Relaxed structures from a DFT study of Mn on In's site at the In core of the perfect 60° dislocation in InP (F-43m)

They can include metastable forms and reference structures, such as a clean host or a free molecule. Learned potentials proposed many of the starting structures, and made any amorphous part.

The defect in the dipole's cell (In287MnP288, net moment 4 μB), relaxed in r2SCAN:
576
Lattice="19.6787 -20.5315 -0.9592 23.5939 20.5315 0.4259 0 0 16.707" pbc="T T T"
P 23.936 -3.845 -0.063
In 19.053 -2.974 -0.069
In 26.347 -2.988 -0.058
P 16.712 -3.88 0.038
P 21.713 -7.256 0.122
P 29.091 -7.191 0.136
In 24.118 -6.408 0.09
P 31.575 -3.568 0.089
P 21.501 -17.534 0.209
In 23.963 -16.66 0.202
P 24.133 -14.092 0.222
In 26.58 -13.26 0.227
P 26.641 -10.672 0.19
In 21.776 -9.817 0.198
In 29.077 -9.806 0.215
In 16.907 -6.418 0.206
In 31.518 -6.225 0.19
P 11.418 -0.63 0.233
In 16.768 -16.678 0.266
P 16.94 -14.126 0.334
In 19.337 -13.242 0.26
P 19.376 -10.685 0.259
In 14.62 -9.849 0.395
P 14.552 -7.318 0.408
In 34.201 -2.88 0.404
P 12.241 -10.71 0.534
In 12.062 -3.083 0.453
In 9.828 -6.615 0.643
P 42.136 -0.467 0.579
In 37.459 0.441 0.613
P 34.988 -0.402 0.695
P 7.414 -7.336 0.768
P 9.803 -4.128 0.801
P 37.953 2.967 0.757
In 5.356 -2.935 0.931
Mn 33.46 4.057 0.91
In 35.823 7.306 0.878
P 33.463 6.421 1.033
P 6.036 -0.449 1.14
In 1.315 0.464 1.103
P 31.281 3.2 1.15
In 31.027 10.679 1.112
In 8.567 0.385 1.163
P 9.209 2.899 1.192
In 28.677 7.347 1.189
P 28.627 9.872 1.214
In 11.794 3.606 1.276
P 11.773 6.254 1.254
P 26.324 6.422 1.313
In 14.188 7.209 1.32
P 14.209 9.826 1.256
P 21.489 9.812 1.344
In 16.645 10.673 1.325
In 23.887 10.691 1.312
P 23.952 13.248 1.347
P 16.725 13.258 1.326
In 26.347 14.15 1.3
P 16.861 2.956 1.442
In 26.469 3.879 1.374
P 19.119 6.39 1.384
In 21.524 7.25 1.374
In 19.173 14.093 1.367
P 19.401 16.655 1.431
P 26.543 16.699 1.394
In 21.859 17.545 1.437
P 14.923 -0.554 1.465
P 24.127 2.96 1.475
In 19.269 3.824 1.474
In 17.264 0.404 1.629
P 22.165 -0.462 1.72
P 29.304 -0.429 1.708
In 24.53 0.426 1.71
P 20.283 -3.849 2.04
In 22.665 -2.989 2
In 31.408 0.826 2.044
P 27.679 -3.806 2.067
In 15.501 -3.004 2.108
In 30.119 -2.9 2.115
P 25.373 -7.246 2.19
In 20.488 -6.401 2.204
In 27.796 -6.385 2.207
P 17.907 -17.569 2.34
In 20.333 -16.661 2.3
P 20.515 -14.103 2.342
In 22.934 -13.235 2.31
P 22.988 -10.669 2.288
P 30.277 -10.725 2.317
In 25.41 -9.821 2.271
P 18.11 -7.275 2.294
P 32.73 -7.161 2.303
In 15.792 -13.233 2.429
In 18.186 -9.822 2.351
P 15.804 -10.695 2.472
In 13.363 -6.477 2.51
In 35.202 -6.385 2.451
P 13.222 -3.957 2.52
P 35.39 -3.805 2.498
In 11.049 -9.907 2.639
In 37.909 -2.991 2.563
P 11.017 -7.4 2.713
P 38.563 -0.485 2.689
In 41.013 0.429 2.672
In 34.033 0.707 2.817
In 36.823 3.95 2.811
In 6.288 -6.445 2.874
In 8.774 -3.176 2.918
P 34.374 3.244 2.911
P 6.373 -3.91 3.001
P 36.994 6.464 2.954
In 32.29 7.357 3.079
P 2.443 -0.43 3.188
In 4.913 0.461 3.224
P 5.47 2.992 3.248
In 29.957 4.045 3.181
P 32.225 9.872 3.18
P 9.523 -0.733 3.281
In 7.984 3.795 3.276
P 8.102 6.381 3.28
P 29.889 6.553 3.261
In 10.568 7.185 3.33
In 13.004 10.744 3.33
In 27.451 10.724 3.313
In 13.557 0.258 3.428
P 13.139 2.842 3.387
P 15.454 6.37 3.425
In 25.121 7.28 3.403
P 17.863 9.811 3.42
P 25.072 9.829 3.393
In 20.284 10.666 3.434
P 27.483 13.261 3.375
In 22.781 14.111 3.444
P 27.677 3.013 3.459
In 15.556 3.782 3.499
In 22.906 3.841 3.55
P 22.742 6.395 3.465
In 17.877 7.234 3.463
P 20.364 13.231 3.453
P 23.008 16.668 3.518
In 25.43 17.587 3.494
P 20.525 2.968 3.581
P 18.545 -0.456 3.76
P 25.759 -0.473 3.834
In 20.918 0.424 3.774
In 28.075 0.497 3.765
P 23.934 -3.849 4.114
In 19.053 -2.974 4.108
In 26.345 -2.992 4.12
P 16.712 -3.879 4.215
P 21.711 -7.258 4.299
P 29.091 -7.191 4.313
In 24.117 -6.41 4.267
P 31.575 -3.566 4.266
P 21.5 -17.534 4.381
In 16.744 -16.677 4.416
In 23.962 -16.661 4.378
P 24.132 -14.093 4.398
In 26.58 -13.26 4.403
In 19.334 -13.243 4.434
P 19.375 -10.687 4.435
P 26.641 -10.672 4.367
In 21.774 -9.819 4.374
In 29.077 -9.806 4.392
In 16.909 -6.417 4.382
In 31.518 -6.224 4.367
P 11.418 -0.627 4.414
P 16.935 -14.126 4.506
In 14.622 -9.844 4.573
P 14.553 -7.315 4.585
In 12.061 -3.081 4.63
In 34.202 -2.876 4.573
P 12.244 -10.706 4.713
In 9.827 -6.615 4.819
P 42.135 -0.466 4.756
In 37.469 0.442 4.78
P 7.414 -7.337 4.944
P 35.001 -0.391 4.858
P 37.911 2.978 4.889
P 9.803 -4.128 4.978
In 5.357 -2.935 5.108
In 33.421 4.086 5.129
In 35.852 7.31 5.068
P 33.435 6.588 5.19
P 6.039 -0.449 5.317
In 8.572 0.385 5.338
In 1.314 0.463 5.28
P 31.074 3.192 5.29
In 31.023 10.678 5.282
P 9.21 2.899 5.369
P 11.774 6.255 5.431
In 28.672 7.35 5.356
P 14.209 9.826 5.433
P 28.624 9.874 5.389
In 11.795 3.607 5.453
In 26.464 3.878 5.541
P 26.321 6.422 5.487
In 14.189 7.209 5.497
P 21.49 9.812 5.522
In 16.646 10.673 5.502
In 23.888 10.691 5.489
P 23.953 13.248 5.525
P 16.726 13.259 5.502
In 19.174 14.093 5.544
In 26.347 14.149 5.476
P 14.923 -0.554 5.641
P 16.862 2.956 5.62
P 24.121 2.96 5.649
P 19.12 6.39 5.561
In 21.525 7.25 5.551
P 19.401 16.657 5.608
P 26.544 16.699 5.571
In 21.86 17.545 5.613
In 19.27 3.824 5.651
In 17.264 0.404 5.806
P 22.164 -0.463 5.898
P 29.319 -0.423 5.889
In 24.527 0.426 5.889
P 20.283 -3.85 6.217
P 27.679 -3.807 6.245
In 22.664 -2.99 6.177
In 31.42 0.856 6.199
In 15.501 -3.003 6.284
In 30.119 -2.897 6.293
In 25.41 -9.822 6.448
P 25.374 -7.247 6.367
In 20.488 -6.401 6.381
In 27.796 -6.385 6.384
P 17.892 -17.562 6.497
In 20.324 -16.661 6.466
P 20.513 -14.103 6.516
In 22.933 -13.236 6.485
P 22.988 -10.669 6.464
P 30.277 -10.725 6.493
In 18.189 -9.822 6.528
P 18.11 -7.275 6.471
P 32.73 -7.16 6.479
In 15.802 -13.232 6.61
P 15.807 -10.694 6.649
In 35.201 -6.381 6.625
In 13.363 -6.475 6.687
P 13.222 -3.955 6.697
P 35.388 -3.798 6.671
In 37.908 -2.986 6.737
In 11.052 -9.904 6.818
In 41.012 0.434 6.849
P 11.017 -7.398 6.89
P 38.56 -0.477 6.864
In 34.044 0.681 6.997
In 36.932 3.928 7.037
In 6.289 -6.445 7.051
In 8.774 -3.176 7.095
P 37.009 6.452 7.138
P 6.373 -3.91 7.178
P 34.544 3.165 7.179
In 32.258 7.385 7.296
P 2.443 -0.43 7.366
In 4.914 0.459 7.4
P 5.468 2.991 7.424
In 29.906 4.059 7.384
P 29.868 6.565 7.443
P 32.22 9.894 7.363
P 9.523 -0.733 7.458
In 7.982 3.795 7.452
P 8.101 6.381 7.456
In 10.567 7.185 7.506
In 13.004 10.745 7.506
In 27.451 10.724 7.49
In 13.557 0.259 7.605
P 13.141 2.843 7.564
P 27.642 3.009 7.646
P 15.455 6.371 7.602
P 22.743 6.394 7.643
In 17.879 7.234 7.641
In 25.122 7.278 7.581
P 17.864 9.811 7.597
P 25.073 9.828 7.571
In 20.286 10.665 7.612
P 20.365 13.232 7.63
P 27.484 13.261 7.553
In 22.783 14.111 7.621
In 15.559 3.782 7.678
In 22.906 3.84 7.728
P 23.008 16.669 7.695
In 25.431 17.587 7.671
P 20.525 2.967 7.759
P 18.544 -0.457 7.937
In 28.078 0.498 7.941
P 25.761 -0.474 8.01
In 20.917 0.423 7.951
P 23.934 -3.849 8.291
In 19.053 -2.974 8.285
In 26.345 -2.992 8.297
In 24.117 -6.41 8.443
P 16.712 -3.879 8.391
P 31.575 -3.569 8.443
P 26.641 -10.673 8.543
P 21.712 -7.257 8.476
P 29.09 -7.192 8.49
In 31.517 -6.226 8.544
P 21.49 -17.53 8.553
In 16.797 -16.678 8.615
In 23.956 -16.66 8.551
P 24.13 -14.093 8.573
In 26.578 -13.26 8.58
In 19.341 -13.24 8.613
P 19.378 -10.684 8.612
In 21.777 -9.817 8.552
In 29.076 -9.806 8.568
In 16.909 -6.417 8.559
P 11.418 -0.626 8.591
P 16.947 -14.125 8.686
In 14.624 -9.844 8.75
P 14.553 -7.315 8.761
In 12.061 -3.08 8.807
In 34.201 -2.891 8.758
P 12.246 -10.709 8.889
P 42.133 -0.462 8.933
In 9.828 -6.614 8.996
P 34.997 -0.414 9.043
In 37.468 0.437 8.963
P 7.413 -7.33 9.125
P 37.992 2.958 9.106
P 9.803 -4.126 9.155
In 35.858 7.307 9.244
In 5.358 -2.938 9.287
In 33.442 4.071 9.296
P 31.089 3.189 9.449
P 33.442 6.575 9.365
P 6.038 -0.451 9.494
In 8.571 0.385 9.515
In 1.313 0.466 9.456
P 9.209 2.899 9.545
In 28.663 7.358 9.545
In 31.02 10.687 9.47
In 11.794 3.607 9.63
P 11.774 6.255 9.607
P 14.209 9.827 9.609
P 28.622 9.88 9.571
In 26.452 3.878 9.733
P 19.123 6.39 9.739
P 26.317 6.422 9.669
In 14.189 7.209 9.673
In 21.529 7.249 9.731
P 21.492 9.811 9.7
In 16.645 10.676 9.677
In 23.891 10.689 9.668
P 23.954 13.247 9.702
P 16.724 13.262 9.677
In 19.172 14.097 9.719
In 26.349 14.148 9.655
P 26.544 16.698 9.749
P 14.923 -0.553 9.818
P 16.867 2.958 9.799
P 24.113 2.958 9.834
In 19.277 3.824 9.832
P 19.398 16.661 9.783
In 21.858 17.549 9.789
In 17.264 0.405 9.983
P 22.164 -0.464 10.074
P 29.323 -0.422 10.065
In 24.527 0.424 10.064
P 20.283 -3.85 10.393
P 27.68 -3.806 10.421
In 22.664 -2.991 10.353
In 31.422 0.857 10.382
P 25.374 -7.246 10.544
In 15.502 -3.002 10.461
In 30.12 -2.897 10.47
P 22.989 -10.668 10.642
In 25.411 -9.821 10.625
P 18.111 -7.275 10.648
In 20.489 -6.401 10.558
In 27.797 -6.384 10.561
P 17.917 -17.567 10.7
In 20.34 -16.66 10.655
P 20.518 -14.102 10.696
In 22.936 -13.234 10.664
P 30.277 -10.725 10.67
In 18.19 -9.821 10.705
P 32.73 -7.162 10.656
In 15.805 -13.233 10.787
P 15.808 -10.695 10.826
In 35.202 -6.387 10.805
In 13.364 -6.476 10.864
P 13.222 -3.956 10.874
P 35.388 -3.806 10.856
In 37.907 -2.99 10.918
In 11.054 -9.905 10.995
P 38.559 -0.483 11.047
In 41.011 0.433 11.029
P 11.018 -7.399 11.066
In 6.29 -6.448 11.236
In 34.05 0.679 11.177
In 36.949 3.923 11.213
In 8.773 -3.177 11.272
P 37.014 6.448 11.314
P 6.373 -3.913 11.357
P 34.56 3.16 11.353
P 2.441 -0.427 11.542
In 32.267 7.375 11.475
P 32.224 9.886 11.54
P 9.521 -0.733 11.635
In 4.913 0.461 11.576
P 5.465 2.993 11.598
In 7.98 3.795 11.628
In 29.927 4.055 11.555
P 8.1 6.381 11.633
P 29.875 6.561 11.618
P 13.139 2.842 11.74
In 10.566 7.184 11.683
In 13.004 10.744 11.683
In 27.453 10.723 11.676
P 27.484 13.261 11.733
In 13.557 0.259 11.781
P 27.659 3.011 11.824
P 15.454 6.371 11.778
P 22.747 6.394 11.825
In 17.877 7.235 11.816
In 25.127 7.277 11.766
P 17.863 9.813 11.772
P 25.075 9.827 11.752
In 20.284 10.667 11.786
P 20.363 13.234 11.805
In 22.781 14.113 11.796
In 25.429 17.589 11.847
P 20.535 2.97 11.943
In 15.557 3.783 11.853
In 22.92 3.84 11.92
P 23.007 16.671 11.87
P 18.546 -0.455 12.114
In 20.918 0.425 12.128
In 28.079 0.496 12.116
P 25.762 -0.473 12.186
P 23.934 -3.848 12.467
In 19.054 -2.973 12.461
In 26.345 -2.992 12.473
In 24.117 -6.41 12.62
P 16.713 -3.878 12.568
P 31.576 -3.569 12.621
P 21.501 -17.533 12.739
In 23.963 -16.66 12.732
P 26.641 -10.672 12.721
In 21.777 -9.818 12.729
In 29.077 -9.806 12.745
P 21.712 -7.257 12.653
P 29.091 -7.192 12.667
In 16.909 -6.416 12.736
In 31.518 -6.226 12.721
In 16.787 -16.679 12.801
P 24.133 -14.092 12.752
In 26.58 -13.26 12.757
In 19.34 -13.241 12.791
P 19.378 -10.685 12.79
P 11.417 -0.629 12.766
P 16.945 -14.126 12.866
In 14.625 -9.844 12.926
P 14.554 -7.315 12.938
In 34.202 -2.885 12.939
In 12.061 -3.082 12.984
P 12.247 -10.709 13.065
P 42.132 -0.464 13.112
In 37.463 0.439 13.142
In 9.828 -6.615 13.173
P 34.993 -0.408 13.231
P 7.417 -7.344 13.305
P 9.803 -4.128 13.332
P 37.979 2.96 13.3
In 35.861 7.306 13.418
In 5.356 -2.934 13.462
In 33.474 4.056 13.476
P 33.45 6.563 13.543
In 1.312 0.465 13.634
P 31.111 3.178 13.619
P 6.037 -0.448 13.67
In 8.571 0.385 13.692
P 9.208 2.9 13.721
In 28.685 7.346 13.732
In 31.03 10.668 13.655
In 11.793 3.607 13.806
P 11.773 6.254 13.784
In 14.188 7.209 13.85
P 14.209 9.826 13.786
P 28.629 9.87 13.751
In 23.887 10.692 13.843
In 26.346 14.151 13.832
In 26.504 3.879 13.931
P 19.12 6.391 13.914
P 26.332 6.42 13.852
In 21.525 7.251 13.906
P 21.489 9.813 13.875
In 16.645 10.673 13.855
P 23.952 13.249 13.877
P 16.725 13.259 13.856
In 19.172 14.094 13.897
P 26.543 16.7 13.924
P 14.923 -0.554 13.994
P 16.862 2.957 13.974
P 24.152 2.966 14.023
In 19.27 3.825 14.006
P 19.399 16.658 13.962
In 21.858 17.547 13.967
P 29.321 -0.425 14.238
In 17.264 0.405 14.16
In 24.53 0.427 14.24
P 22.166 -0.46 14.251
In 22.666 -2.988 14.53
P 20.284 -3.848 14.57
P 27.679 -3.807 14.598
In 15.502 -3.003 14.638
In 30.118 -2.898 14.645
In 31.431 0.841 14.554
P 25.374 -7.246 14.72
In 20.489 -6.4 14.735
In 27.796 -6.385 14.738
In 20.337 -16.661 14.834
In 22.935 -13.235 14.841
P 22.989 -10.668 14.819
P 30.277 -10.725 14.847
In 25.411 -9.821 14.802
P 18.111 -7.275 14.825
P 32.73 -7.162 14.833
P 17.914 -17.568 14.881
P 20.517 -14.103 14.874
In 18.188 -9.822 14.882
In 15.797 -13.234 14.963
P 15.807 -10.696 15.003
In 13.364 -6.477 15.04
In 35.202 -6.386 14.983
P 13.223 -3.957 15.05
P 35.39 -3.807 15.034
In 37.908 -2.99 15.096
In 11.054 -9.903 15.17
P 11.017 -7.397 15.242
P 38.556 -0.482 15.225
In 41.008 0.432 15.207
In 6.288 -6.445 15.406
In 8.773 -3.176 15.449
In 34.059 0.727 15.359
In 36.886 3.924 15.387
P 6.372 -3.91 15.531
P 37.006 6.449 15.494
P 34.48 3.211 15.623
P 2.442 -0.428 15.718
In 32.313 7.34 15.686
P 32.236 9.86 15.725
P 9.52 -0.733 15.813
In 4.913 0.461 15.753
P 5.47 2.993 15.778
In 7.983 3.795 15.806
In 30.038 4.046 15.772
P 8.101 6.381 15.81
P 29.904 6.551 15.805
In 27.451 10.724 15.848
P 13.138 2.841 15.917
In 10.567 7.184 15.86
In 25.123 7.28 15.937
P 17.863 9.811 15.949
P 25.073 9.83 15.925
In 13.004 10.744 15.86
P 27.483 13.261 15.907
In 13.558 0.258 15.958
P 27.738 3.025 16.03
In 15.555 3.782 16.03
P 15.453 6.37 15.955
P 22.743 6.396 15.997
In 17.876 7.234 15.993
In 20.284 10.666 15.964
P 20.363 13.232 15.982
In 22.781 14.112 15.974
P 23.007 16.669 16.047
In 25.429 17.589 16.024
P 20.528 2.968 16.112
In 22.909 3.841 16.084
P 18.545 -0.456 16.291
In 20.918 0.424 16.304
In 28.083 0.498 16.288
P 25.765 -0.467 16.361
